Calculated properties

[HSE06] Ge(BO3)Cl (P213): calculated band gap = 6.63 eV
[r2SCAN+rVV10] tetragonal InGa2AlSb4 (P-42m, No. 111): calculated band gap = 0.52 eV
[DD-r2SCANH with spin-orbit coupling] tetragonal Tl2GaAlTe4 (I-42m, No. 121): calculated band gap = 1.08 eV
[HSE06] alpha-hexaboron monoxide: calculated band gap = 2.81 eV
[HSE06] triclinic VS3 (P1, No. 1): calculated band gap = 1.09 eV
[r2SCAN+U+rVV10] Sr2CoO2I2 (I4/mmm): calculated band gap = 2.91 eV
[an optimally tuned hybrid with spin-orbit coupling] Rb3As9P2 (Pbcn): calculated band gap = 2.65 eV
[r2SCAN+rVV10] alpha-SnS (Pnma): calculated band gap = 0.98 eV [expt.: band gap = 1.1 eV]
[optB86b-vdW] trigonal La3TeI7 (P3m1, No. 156): calculated band gap = 2.34 eV
[r2SCAN+rVV10] Ca3YCoHf5Ti6O28 (P1): calculated band gap = 2.02 eV
[r2SCAN+rVV10] monoclinic GeIr2Te3 (P21, No. 4): calculated band gap = 0.00 eV
[r2SCAN] monoclinic Pb4Sn2TaSbO13 (P21, No. 4): calculated band gap = 1.96 eV